Simulation summary

compound & space group & system & method & remark & result \\
\hline
amorphous mixed oxide of indium, gallium and zinc in the atomic proportions 2:1:2 & - & O atom (bonded to 3 In and 1 Ga; 3.99 Å from the defect) at an O vacancy holding one H (charge +1; as H on metal; the missing O was bonded to 3 In and 1 Ga; nearest metals Ga at 1.9 Å, In at 2.2 Å, In at 2.4 Å, In at 2.5 Å and Ga at 3.4 Å) & HSE06 on r2SCAN geometries & such values missed their lab check; a learned potential made the glass & C_Q(¹⁷O) -4.70 MHz \\
RuAl(401) surface & Pm$\bar{3}$m & unreconstructed, vicinal to Al-ended (100), lowest-energy edge termination in PBEsol at midway chemical potentials, whose least coordinated atom is Al with 6 neighbours, with 0.5 more Al atoms per period than the crystal and its terraces would have & r2SCAN+rVV10 on rescaled PBEsol geometries & not checked against measurements & work function 3.72 eV \\
clean α-Al$_2$O$_3$(0001) surface & - & C atom (in C4H10AlO; bonded to 3 H and Al, and to Al of the surface) of reacted AlMe2(OiPr) (split into C4H10AlO (on Al and O) and CH3 (on Al)), 0.73 nm⁻² coverage & PBEsol ΔSCF on r2SCAN+rVV10 geometries & not checked against measurements; other products may be lower & C 1s BE shift from the gas-phase DMAI value for C with bonds to 3 H and Al 0.12 eV \\
TiO$_2$ in the rutile structure with Be on 1 of the Ti sites and H on 2 of the interstitial sites in 16 formula units & - & space group P1, fully optimized lattice, most stable atomic arrangement found & HSE06 on r2SCAN+rVV10 geometries & not checked against measurements; the rutile cell is partly reconstructed; the rutile cell can't hold a distortion that may lower it & computed energy band gap 3.56 eV \\
Ga-doped wurtzite Al$_{0.67}$Sc$_{0.33}$N with Ga on 8.33% of cation sites & - & (0001) film, +1% biaxial strain, one Al$_{28}$Sc$_{16}$Ga$_4$N$_{48}$ SQS, single-domain & GGA-PBEsol & the same calculation in r2SCAN+rVV10 missed its lab check & piezoelectric strain coefficient d$_{33}$,f of a clamped thin film, normal to the film plane 18.35 pm/V \\
Si occupying Ni sites at a symmetric tilt boundary in CsCl-type NiAl (Σ = 5, boundary plane (310), tilt axis [001]) & - & solute coverage 1.29 atoms/nm² & r²SCAN & - & smallest distance between an silicon atom and any nickel atom 2.17 Å; smallest distance between an silicon atom and any aluminum atom 2.38 Å; additional expansion perpendicular to the boundary plane vs. the clean boundary 0.09 Å \\
polar Pca2₁ phase of Hf$_{0.5}$Zr$_{0.5}$O$_2$ with 6.25 cat.% Ti & - & stress-free, Hf$_{15}$Zr$_{15}$Ti$_2$O$_{64}$ SQS supercell, one configuration & r²SCAN & not checked against measurements & one third of the trace of the optical dielectric tensor 4.99 \\
gaseous Hf(MeCp)Me & - & name: methyl(methylcyclopentadienyl)hafnium & B2GP-PLYP-D3(BJ)//ωB97X-D3(BJ) & not checked against measurements; spin-contaminated & E(neutral) − E(anion) with both at the neutral equilibrium geometry 0.37 eV; adiabatic electron affinity 0.42 eV; vertical photodetachment energy of the anion 0.42 eV \\
cleavage of the TiHCl–H bond in gas-phase TiH$_2$Cl & - & - & PBE0-D3(BJ)//ωB97X-D3(BJ) & not checked against measurements & BDE at 0 K 2.40 eV \\
non-crystalline Si$_3$N$_4$ with 4.3 surface NH$_2$ and 4.3 surface NH per square nanometer & - & reaction [C11H19O2]* + RuO4 → [C11H19O2]O2RuO2* at a full inhibitor layer of 2,2,6,6-tetramethyl-3,5-heptanedione (enol) (bound by Hthd + NH2* → C11H19O2* + NH3; 1.7 per nm²), 1.16 nm² of surface per supercell & r2SCAN+rVV10 & not checked against measurements; its edge-sharing tetrahedra may be unusually reactive; one patch of a glass that a learned potential made; the slab has a lower form & apparent activation energy relative to the separated reactants 0.46 eV; energy of the adsorbed products relative to the separated reactants -0.77 eV \\
cleavage of the CF$_3$CO–F bond in gas-phase CF$_3$COF & - & parent molecule: trifluoroacetyl fluoride & ωB97M-V//ωB97X-D3(BJ) & not checked against measurements & BDE at 0 K 5.10 eV \\
SiO$_2$(101) (α-cristobalite, single SiOH: 4.9 nm⁻²) & - & surface O atom (bonded to H and Si, and to Zr of the adsorbate; level with the adsorbate-free surface's top heavy atom) beside the adsorbed product of the step Zr-O-H* + HfCl4 → Zr-O-HfCl3* + HCl (earlier: ZrCl4 binds at O-H and loses Cl as HCl, then H2O replaces the grafted group's Cl with OH, releasing HCl (three times)), 0.61 nm⁻² coverage & r2SCAN on r2SCAN+rVV10 geometries & the product may have lower forms & ground-state QTAIM charge of O -1.47 e; Bader charge of O with the core hole (hole charge included) -0.89 e \\
alpha-TeO$_2$ & - & As$_\text{Te}$ defect, chemical potentials referenced to the elemental phases & HSE & not checked against measurements & defect formation energy with E$_F$ halfway between the VBM and CBM -0.28 eV; favoured charge state with the Fermi energy at the middle of the band gap -1 e; defect formation energy at the valence band maximum (q = +1) -1.03 eV; defect formation energy at the valence band maximum (q = -1) 1.82 eV \\
LaNi$_2$Sn$_2$ & I4/mmm & cell and coordinates from the r²SCAN meta-GGA & r2SCAN + spin-orbit coupling + Boltzmann transport with a constant relaxation time & the same calculation in r2SCAN missed its lab check on Hall coefficients for a constant mean free path & ordinary R$_H$ (B ∥ a, B → 0, 295 K) 2.69 ×10⁻¹⁰ m³/C; weak-field ordinary Hall constant at 295 K for a c-axis field (positive if hole-like) -0.961 ×10⁻¹⁰ m³/C; ordinary Hall coefficient R$_0$ in the weak-field limit at 295 K, averaged over directions (negative for electron-like carriers) 1.47 ×10⁻¹⁰ m³/C \\
La substituting for Hf at the 180° domain wall on (010) in ferroelectric orthorhombic (Pca2_1) Hf$_{0.5}$Zr$_{0.5}$O$_2$ & - & with the tetragonal pattern reversed and the polar layers in register, which is locally Pbca, cations ordered in planes that alternate along c, at +1% biaxial strain across the polar axis, charge -1, defect at (0, 0, 0) of the non-polar parent's cell, one defect per 53 Å² of wall, wall moving with oxygen crossing the cation plane & LDA on r2SCAN+rVV10 geometries & not checked against measurements; uncorrected for its images' field, which can attract the wall & ΔE‡ of the domain-wall step through the defect, easier direction 0.741 eV; energy barrier for the domain wall to step through the defect in the harder direction 0.822 eV; E$_a$ for domain-wall motion past the defect (overall, easy direction) 0.884 eV; E$_a$ for domain-wall motion past the defect (overall, hard direction) 0.957 eV \\
amorphous In-Ga-Zn oxide (In:Ga:Zn = 2:1:1) & - & O atom (bonded to 3 In; 3.43 Å from the defect) at an O vacancy holding two H (charge 0; as two H on metals; the missing O was bonded to 2 In and 2 Zn; nearest metals Zn at 2.0 Å, In at 2.1 Å, In at 2.2 Å, Zn at 2.5 Å and Zn at 3.4 Å) & r²SCAN & such values missed their lab check; a learned potential made the glass & C_Q(¹⁷O) 4.18 MHz; asymmetry parameter η of the electric field gradient tensor 0.29 \\
NiSi2 & Fm-3m & Ti on Ni's site & RPBE & not checked against measurements & Ω$_{rel}$ 11.8 Å^3; slope of the defect formation energy versus biaxial strain in the (001) plane (tensile positive) -59 meV/%; strain coefficient of the formation energy for uniaxial stress along [100], tension positive -17 meV/% \\
Al$_2$O$_3$/Al$_{0.25}$Ga$_{0.75}$N(0001) & - & Al atom (bonded to 3 O at 1.69 to 1.72 Å; 2.1 Å from the defect's centre; 4.6 Å into the amorphous Al2O3 from the interface at the Ga face (0001) of Al0.25Ga0.75N) at an O vacancy (charge +2; 4.8 Å into the amorphous Al2O3 from the interface at the Ga face (0001) of Al0.25Ga0.75N) in a stack & HSE06 ΔSCF & atoms' shifts narrowly missed their lab check; one small model of the interface; the glass has partly ordered; includes a wider rearrangement of the stack; the frozen core made Al's shifts 12% off in test molecules & XPS binding-energy shift of Al 2p from the same atom's defect-free value 1.89 eV \\
t-phase ZrO$_2$ (P42/nmc) with 18.8% Fe (cation-site basis) and 4.69% compensating O vacancies (O-site basis) & - & stress-free, Zr$_{26}$Fe$_6$O$_{61}$ SQS supercell, one configuration & HSE & not checked against measurements; the tetragonal cell is distorted, and is tetragonal only on average & computed energy band gap (counting any defect levels) 3.51 eV \\
SiC & F$\bar{4}$3m & 90-degree Shockley partial, Burgers vector 1/6⟨112⟩, line along ⟨110⟩, glide plane (111), core structure: glide set, with the single-period reconstruction, dipole array with cores 15 Å apart & r²SCAN & this method missed its lab check & E$_{core}$ − E$_{core}$(lowest structure in r2SCAN), C/Si core average 0.083 eV/Å \\
Si$_2$H$_6$* → SiH$_3$SiH$_2$* + H* on the Si-terminated Mo$_3$Si(110) surface & - & - & harmonic transition-state theory on r2SCAN+rVV10//rev-vdW-DF2 & the same calculation in rev-vdW-DF2 missed its lab check on barriers; the barrier may be too low, as DFT didn't follow the whole path & log₁₀ of the surface reaction probability per collision from the gas phase at 300 °C 0.0 \\
isolated neutral Ge–Ir diatomic system & - & screened-to-unscreened ratio of the internuclear potential, for the lowest state found & scalar-relativistic r2SCAN & not checked against measurements; lacks spin-orbit coupling, which matters here & interatomic screening function at 1.6 Å separation 0.000281; interatomic screening function at 1.8 Å separation -7.58e-05; interatomic screening function at 2 Å separation -0.000240 \\
otherwise H-covered Si(001)-2×1 & - & reaction SiH2Cl2(g) → SiHCl2* + H* (dissociative adsorption) at the two atoms of one dimer (bare Ge and bare Ge), 2.36 nm² cell & transition-state theory on r2SCAN+rVV10 & this method missed its lab check on barriers & log10 of the gas-surface reaction rate in s⁻¹ per free site at a reactant gas pressure of 1 Torr and 400 °C 0.6; log10 of the gas-surface reaction rate in s⁻¹ per free site at a reactant gas pressure of 1 Torr and 600 °C 0.8; log10 of the gas-surface reaction rate in s⁻¹ per free site at a reactant gas pressure of 1 Torr and 800 °C 1.0; log10 of the gas-surface reaction rate in s⁻¹ per free site at a reactant gas pressure of 1 Torr and 1000 °C 1.2; log10(k/s⁻¹) from the adsorbed state at 400 °C 8.7; log10(k/s⁻¹) from the adsorbed state at 600 °C 9.4 \\
amorphous InZnO_x (In/Zn = 1/5) & - & Zn atom (bonded to 4 O; 3.94 Å from the defect) at interstitial H (charge -1; as H on metal; nearest metals Zn at 1.6 Å, Zn at 1.7 Å, Zn at 2.7 Å, Zn at 2.8 Å and In at 2.8 Å) & r²SCAN & not checked against measurements; a learned potential made the glass; usually not the lowest form at this charge; without the cell's charged background, about 0.2 eV higher per unit of positive charge; with the core hole its sign may differ & Zn 1s binding energy shift without final-state effects, relative to the Zn average in the defect-free film 0.54 eV; initial-state zinc 1s core-electron binding energy minus that of the same atom without the defect -0.06 eV \\